First-principles data

[DFT-r2SCAN] TcRh3 (R-3m): enthalpy of formation = -0.06 eV atom⁻¹